Na5Sr2Bi3 [I4/mmm] by PET-OMat-S (machine-learned potential) => wavenumber of the lowest-lying optical phonon at the Brillouin zone centre (negative if imaginary) 16.68 cm^-1
ordered BaZr0.5Ti0.5O3 [P4/mmm] by DFT-r2SCAN (remark: doubtful) => electron band mass 0.75 m0